Relaxed structures from a DFT study of the reaction O-GeCl3* + NH3 → O-GeCl2(NH2)* + HCl (co-reactant's ligand exchange; following O-H* + GeCl4 → O-GeCl3* + HCl; the grafted Ge is bonded to one O of the surface) on α-cristobalite SiO2(101) with 4.9 single silanols per nm²

They can include metastable forms, forms that only their symmetry keeps from distorting, and reference structures, such as a clean host or a free molecule. Many lattices were held, and may come from another functional. Learned potentials proposed many of the starting structures, and made any amorphous part.

A slab (2 Cl, 1 Ge, 17 H, 1 N, 64 O and 32 Si atoms), relaxed in r2SCAN+rVV10 with the first 40 atoms held:
117
Lattice="12.8567 0 0 -2.0524 12.6918 0 0 0 25" pbc="T T F"
H 7.08 2.814 6
H 3.353 5.987 6
H -0.375 9.16 6
H 8.755 12.333 6
H 1.73 0.184 6.474
H 10.859 3.357 6.474
H 7.132 6.53 6.474
H 3.405 9.703 6.474
O 5.86 1.102 7.332
O 2.133 4.275 7.332
O 11.262 7.448 7.332
O 7.535 10.621 7.332
Si 6.589 2.542 7.355
Si 2.862 5.715 7.355
Si -0.866 8.888 7.355
Si 8.264 12.061 7.355
Si 2.254 0.294 7.843
O 9.266 0.518 7.774
Si 11.383 3.467 7.843
O 5.539 3.691 7.774
Si 7.656 6.64 7.843
O 1.812 6.864 7.774
Si 3.929 9.813 7.843
O 10.942 10.037 7.774
O 0 2.816 7.898
O 9.129 5.989 7.898
O 5.402 9.162 7.898
O 1.675 12.335 7.898
Si 5.232 0.017 8.345
O 2.383 1.84 8.29
Si 1.505 3.19 8.345
O 11.512 5.013 8.29
Si 10.634 6.363 8.345
O 7.785 8.186 8.29
Si 6.907 9.536 8.345
O 4.058 11.358 8.29
O 7.806 2.577 8.414
O 4.078 5.75 8.414
O 0.351 8.923 8.414
O 9.48 12.096 8.414
Si 10.776 11.239 8.847
Si 9.108 1.72 8.853
O 10.409 2.676 8.865
Si 5.378 4.893 8.856
O 6.681 5.848 8.866
Si 1.646 8.065 8.85
O 2.956 9.015 8.87
O -0.771 12.187 8.868
O 5.257 0.644 9.836
O 1.552 3.828 9.823
O 10.67 7.008 9.821
O 6.94 10.146 9.84
O 1.407 7.489 10.341
O 10.527 10.665 10.332
O 8.94 1.147 10.355
O 5.186 4.336 10.362
O 0.154 2.092 11.209
O 9.249 5.297 11.208
O 1.838 11.603 11.232
Si 4.634 0.354 11.296
Si 0.906 3.526 11.265
Si 10.019 6.722 11.264
O 5.528 8.465 11.283
Si 6.328 9.875 11.306
O -0.144 4.702 11.615
O 8.988 7.904 11.634
O 3.595 1.525 11.687
O 5.303 11.071 11.667
Si 11.082 10.824 11.841
Si 9.447 1.346 11.883
Si 5.678 4.501 11.897
Si 1.922 7.632 11.866
O -0.304 10.161 11.922
O 3.4 6.998 11.997
O 10.921 0.733 12.113
O 7.164 3.908 12.096
O 9.548 2.907 12.285
O 2.05 9.183 12.316
Si 1.209 10.56 12.3
O -1.614 12.375 12.266
O 5.814 0.375 12.405
Si 12.477 1.073 12.361
O 2.066 3.546 12.389
Si 8.707 4.283 12.357
O 5.759 6.053 12.358
O 11.19 6.719 12.38
Si 4.913 7.428 12.36
O 7.491 9.881 12.425
O 8.404 0.557 12.832
Si 3.376 2.688 12.803
O 4.664 3.671 12.842
Si -0.369 5.833 12.752
O 0.915 6.818 12.837
Si 8.822 9.028 12.797
O 10.078 10.046 12.831
Si 5.098 12.232 12.773
O 1.279 11.313 13.726
O -0.148 1.777 13.815
O 8.886 5 13.812
O 5.022 8.211 13.789
H 0.752 1.718 14.171
H 9.79 5.019 14.161
O -0.723 5.117 14.171
O 4.845 11.584 14.248
O 3.017 2.077 14.255
H -0.409 4.212 14.292
H 8.508 7.389 14.27
O 8.687 8.336 14.251
H 5.065 10.65 14.355
H 4.656 7.787 14.57
H 3.638 1.474 14.725
H 5.524 0.023 15.414
Ge 1.565 11.338 15.429
N 4.563 0.171 15.727
Cl 2.511 9.508 16.01
Cl -0.293 11.494 16.434
H 4.574 0.422 16.711

A slab (2 Cl, 1 Ge, 17 H, 1 N, 64 O and 32 Si atoms), relaxed in r2SCAN+rVV10 with the first 40 atoms held:
117
Lattice="12.8567 0 0 -2.0524 12.6918 0 0 0 25" pbc="T T F"
H 7.08 2.814 6
H 3.353 5.987 6
H -0.375 9.16 6
H 8.755 12.333 6
H 1.73 0.184 6.474
H 10.859 3.357 6.474
H 7.132 6.53 6.474
H 3.405 9.703 6.474
O 5.86 1.102 7.332
O 2.133 4.275 7.332
O 11.262 7.448 7.332
O 7.535 10.621 7.332
Si 6.589 2.542 7.355
Si 2.862 5.715 7.355
Si -0.866 8.888 7.355
Si 8.264 12.061 7.355
Si 2.254 0.294 7.843
O 9.266 0.518 7.774
Si 11.383 3.467 7.843
O 5.539 3.691 7.774
Si 7.656 6.64 7.843
O 1.812 6.864 7.774
Si 3.929 9.813 7.843
O 10.942 10.037 7.774
O 0 2.816 7.898
O 9.129 5.989 7.898
O 5.402 9.162 7.898
O 1.675 12.335 7.898
Si 5.232 0.017 8.345
O 2.383 1.84 8.29
Si 1.505 3.19 8.345
O 11.512 5.013 8.29
Si 10.634 6.363 8.345
O 7.785 8.186 8.29
Si 6.907 9.536 8.345
O 4.058 11.358 8.29
O 7.806 2.577 8.414
O 4.078 5.75 8.414
O 0.351 8.923 8.414
O 9.48 12.096 8.414
Si 10.774 11.237 8.848
Si 9.109 1.72 8.852
O 10.409 2.677 8.866
Si 5.379 4.893 8.855
O 6.681 5.849 8.866
Si 1.651 8.066 8.856
O 2.954 9.022 8.867
O -0.773 12.186 8.869
O 5.248 0.647 9.835
O 1.534 3.822 9.828
O 10.671 7.009 9.821
O 6.928 10.181 9.823
O 10.508 10.657 10.33
O 8.938 1.142 10.352
O 5.194 4.323 10.356
O 1.466 7.5 10.36
O 0.124 2.117 11.247
O 9.23 5.311 11.209
O 5.499 8.486 11.224
O 1.763 11.661 11.237
Si 4.599 0.39 11.291
Si 0.885 3.549 11.275
Si 10.003 6.734 11.257
Si 6.275 9.908 11.267
O -0.151 4.744 11.615
O 8.968 7.923 11.602
O 5.246 11.097 11.634
O 3.589 1.591 11.665
Si 11.044 10.817 11.847
Si 9.427 1.348 11.884
Si 5.681 4.52 11.89
Si 1.938 7.688 11.9
O -0.342 10.161 11.945
O 10.897 0.733 12.137
O 7.159 3.915 12.121
O 3.418 7.096 12.137
O 9.539 2.911 12.27
O 5.792 6.084 12.284
O 2.033 9.25 12.315
Si 1.162 10.607 12.312
O -1.654 12.37 12.262
O 5.772 0.39 12.409
Si 12.453 1.076 12.384
O 2.045 3.585 12.399
Si 8.706 4.29 12.361
O 11.162 6.75 12.386
Si 4.967 7.467 12.376
O 7.443 9.929 12.385
Si -0.378 5.881 12.748
Si 8.748 9.047 12.749
O 8.366 0.568 12.821
Si 3.366 2.735 12.8
O 4.647 3.726 12.843
O 0.896 6.874 12.834
O 10.034 10.027 12.834
Si 5.06 12.244 12.76
O 1.215 11.361 13.737
O -0.162 1.744 13.85
O 8.932 4.997 13.815
O 5.188 8.182 13.827
H 0.746 1.701 14.186
O 3.014 2.103 14.244
H 9.838 4.952 14.155
O -0.742 5.179 14.173
H 6.097 8.165 14.162
O 8.385 8.326 14.164
O 4.84 11.582 14.233
H 8.728 7.435 14.306
H 4.881 10.62 14.305
H -0.323 4.334 14.373
H 3.638 1.499 14.714
H 5.518 0.07 15.401
Ge 1.573 11.363 15.432
N 4.556 0.212 15.712
Cl 2.573 9.549 15.926
Cl -0.254 11.497 16.5
H 4.567 0.469 16.695

A slab (2 Cl, 1 Ge, 17 H, 1 N, 64 O and 32 Si atoms), relaxed in r2SCAN+rVV10 with the first 40 atoms held:
117
Lattice="12.8567 0 0 -2.0524 12.6918 0 0 0 25" pbc="T T F"
H 7.08 2.814 6
H 3.353 5.987 6
H -0.375 9.16 6
H 8.755 12.333 6
H 1.73 0.184 6.474
H 10.859 3.357 6.474
H 7.132 6.53 6.474
H 3.405 9.703 6.474
O 5.86 1.102 7.332
O 2.133 4.275 7.332
O 11.262 7.448 7.332
O 7.535 10.621 7.332
Si 6.589 2.542 7.355
Si 2.862 5.715 7.355
Si -0.866 8.888 7.355
Si 8.264 12.061 7.355
Si 2.254 0.294 7.843
O 9.266 0.518 7.774
Si 11.383 3.467 7.843
O 5.539 3.691 7.774
Si 7.656 6.64 7.843
O 1.812 6.864 7.774
Si 3.929 9.813 7.843
O 10.942 10.037 7.774
O 0 2.816 7.898
O 9.129 5.989 7.898
O 5.402 9.162 7.898
O 1.675 12.335 7.898
Si 5.232 0.017 8.345
O 2.383 1.84 8.29
Si 1.505 3.19 8.345
O 11.512 5.013 8.29
Si 10.634 6.363 8.345
O 7.785 8.186 8.29
Si 6.907 9.536 8.345
O 4.058 11.358 8.29
O 7.806 2.577 8.414
O 4.078 5.75 8.414
O 0.351 8.923 8.414
O 9.48 12.096 8.414
Si 9.109 1.721 8.85
Si 10.774 11.238 8.849
O 10.41 2.678 8.864
Si 5.379 4.892 8.852
O 6.679 5.85 8.866
Si 1.649 8.066 8.85
O 2.954 9.019 8.87
O -0.771 12.185 8.869
O 5.262 0.623 9.845
O 1.541 3.831 9.824
O 10.684 7.016 9.816
O 6.903 10.165 9.834
O 8.943 1.148 10.347
O 5.196 4.304 10.346
O 1.438 7.495 10.349
O 10.516 10.663 10.336
O 0.178 2.079 11.221
O 9.233 5.318 11.184
Si 4.642 0.362 11.312
Si 0.9 3.527 11.269
Si 10.015 6.734 11.25
O 5.499 8.513 11.312
Si 6.286 9.934 11.308
O 1.803 11.631 11.279
O -0.163 4.69 11.627
O 8.987 7.923 11.6
O 3.61 1.557 11.664
O 5.285 11.136 11.696
Si 9.454 1.366 11.869
Si 5.704 4.5 11.872
Si 1.933 7.633 11.881
O -0.32 10.15 11.928
Si 11.062 10.806 11.85
O 10.922 0.733 12.094
O 7.183 3.895 12.093
O 3.415 7.028 12.067
O 9.593 2.934 12.242
Si 8.725 4.29 12.337
O 5.811 6.066 12.254
O 2.035 9.185 12.348
Si 1.185 10.564 12.32
O -1.632 12.354 12.286
O 5.789 0.376 12.446
Si 12.473 1.064 12.365
O 2.071 3.575 12.384
O 11.178 6.728 12.376
Si 4.947 7.423 12.376
O 7.482 9.932 12.394
Si -0.382 5.838 12.75
O 8.399 0.628 12.825
Si 3.39 2.722 12.77
O 4.672 3.706 12.832
O 0.913 6.807 12.824
Si 8.774 9.036 12.761
O 10.067 10.009 12.843
Si 5.108 12.282 12.845
O -0.164 1.767 13.82
O 8.93 5.009 13.79
O 1.273 11.248 13.797
O 5.03 8.025 13.89
H 0.732 1.708 14.182
O 3.02 2.086 14.223
H 9.827 4.952 14.153
O -0.749 5.146 14.178
H 8.691 7.372 14.25
H 5.911 8.256 14.215
O 8.437 8.3 14.171
H -0.394 4.263 14.341
O 5.059 11.706 14.337
H 3.58 1.391 14.583
H 4.364 11.095 14.669
H 3.458 9.083 14.888
Ge 1.502 10.454 15.34
N 3.228 9.907 15.446
Cl 0.015 8.947 15.543
H 3.524 9.741 16.403
Cl 1.222 11.971 16.799
